Computed values

Compound & Space group & System & measured & Method & Remark & Result \\
\hline
orthorhombic Al10DyFe2 & Cmcm & - & - & r2SCAN & 4f moments left out; the magnetic order is undecided & magnetic moment per atom 0.00 Bohr magnetons per atom \\
Rh$_3$AuZn$_4$ & Pmmm & - & - & r2SCAN & - & enthalpy of formation -0.43 eV per atom \\
HgSnBi$_2$ & Pmmn & - & - & r2SCAN+rVV10 & - & magnetic moment per atom 0.00 Bohr magnetons per atom \\
indium(III) antimonide & - & - & formation enthalpy = -30.5 kJ/mol (cubic, 298 K) & r2SCAN+rVV10 & - & enthalpy of formation -0.20 eV per atom \\
NiAs-type chromium antimonide & - & - & ordered moment = 2.7 μB (B8_1 (NiAs type), for Cr, given as 2S, below Neel point, neutron diffraction) & r2SCAN & - & maximum local moment m$_{max}$ 3.24 μ_B; net magnetization 0.00 T; absolute value of the spin polarization at E$_F$ 0.00 %; energy change from FM to the most stable non-FM ordering -80 meV per magnetic atom \\
monoclinic nickel(II) tungstate & - & - & formation enthalpy = -1128.8 kJ/mol (monoclinic, 298 K) & r2SCAN & - & enthalpy of formation -1.99 eV per atom \\
Ca$_3$Ga(BO$_3$)$_3$ & R-3 & - & - & r2SCAN & - & crystal density 3.62 g cm⁻³; decomposition energy ΔE$_d$ (compound minus competing phases) 26 meV atom⁻¹; cohesive energy per atom 6.21 eV per atom \\
MgSb2O6 & P42/mnm & (201) surface & - & r2SCAN & - & E$_{surf}$ 1.57 J/m² \\
Sc$_3$Fe$_7$B$_2$ & P6$_3$/mmc & - & - & r2SCAN & - & crystal density 5.96 g cm⁻³; decomposition energy ΔE$_d$ (compound minus competing phases) 49 meV atom⁻¹; cohesive energy per atom 5.02 eV per atom; total DOS at the Fermi energy 0.37 per eV per atom \\
alpha-tin(II) sulfide & Pnma & - & - & r2SCAN+rVV10 & - & interlayer slip barrier per unit area 9.85 meV Å⁻²; energy barrier for interlayer sliding at the more resistant gap if two exist 9.85 meV Å⁻² \\
Cu$_4$GaSn & P-6m2 & - & - & r2SCAN & - & cell volume per atom 14.2 A^3/atom \\
ThFeAl$_4$ & Pmma & - & - & r2SCAN & - & enthalpy of formation -0.37 eV per atom \\
NaSrP & P-62m & - & - & r2SCAN & - & magnetic moment per atom 0.00 Bohr magnetons per atom \\
Zr$_4$Zn$_2$O & C2/m & - & - & the RPA on formation and cohesion (on r2SCAN's orbitals) & from hcp Zr & RPA formation energy -0.97 eV per atom \\
CrO(PO$_4$) & Pnma & - & - & HSE06+D3 & - & calculated E$_g$ (direct) 3.43 eV; crystal density 3.32 g cm⁻³; decomposition energy ΔE$_d$ (compound minus competing phases) 98 meV atom⁻¹ \\
BaSrMgTeO$_6$ & F-43m & - & - & HSE06 & - & calculated E$_g$ (direct) 4.24 eV; calculated fundamental gap including spin–orbit effects 4.24 eV \\
Ti$_2$Pd$_2$Cu & Cmcm & no spin & - & r2SCAN & - & B$_0$ 159 GPa \\
AgZn$_2$GaSe$_4$ & I-4 & - & - & r2SCAN & - & B$_0$ 62 GPa \\
(0001) Bi$_4$SnTe$_7$ surface & P-3m1 & - & - & r2SCAN+rVV10 & - & E$_{surf}$ 0.16 J/m² \\
MnFeAl & P-3m1 & no spin & - & r2SCAN & - & enthalpy of formation 0.17 eV per atom \\
(001) α-silver difluoride surface & Pbca & - & - & r2SCAN & - & E$_{surf}$ 0.24 J/m² \\
Cs$_2$HgTe & Fm-3m & - & - & r2SCAN+rVV10 & - & B$_0$ 15 GPa \\
KCuPO$_4$·H$_2$O & P2$_1$/c & - & - & r2SCAN+U & - & crystal density 3.00 g cm⁻³; decomposition energy ΔE$_d$ (compound minus competing phases) 40 meV atom⁻¹ \\
Mg$_3$Ni$_7$As$_4$ & C2/m & - & - & r2SCAN & - & enthalpy of formation -0.37 eV per atom \\
Si$_2$BP & I-42d & - & - & HSE06, without spin-orbit coupling & - & calculated absorber band gap in the cell 0.95 eV \\
monoclinic AlB2BiO6 & C2 & - & - & r2SCAN & - & relative mass loss Δm/m$_0$ for the first O$_2$ release step 2.3 % \\
Bi$_6$Zn$_2$Ru$_8$O$_{27}$ & C2 & - & - & r2SCAN & - & maximum local moment m$_{max}$ 0.99 μ_B; net magnetization 0.00 T; absolute value of the spin polarization at E$_F$ 55 % \\
(332) ordered In$_{1.5}$Ga$_{0.5}$O$_3$ surface & Ia-3 & - & - & r2SCAN & - & E$_{surf}$ 1.13 J/m² \\
Sr$_5$Cr$_3$F$_{19}$ & P1 & - & - & r2SCAN & the magnetic order is undecided & magnetic moment per atom 0.33 Bohr magnetons per atom \\
Fe3Pd13 & Amm2 & - & - & r2SCAN & - & magnetic moment per atom 0.90 Bohr magnetons per atom \\
(11-24) ZrCuGa surface & P6$_3$/mmc & - & - & r2SCAN & - & E$_{vac}$ − E$_F$ 3.94 eV \\
K$_2$LiGaF$_6$ & Fm-3m & - & - & r2SCAN & - & crystal density 3.59 g cm⁻³; decomposition energy ΔE$_d$ (compound minus competing phases) -33 meV atom⁻¹; cohesive energy per atom 4.26 eV per atom \\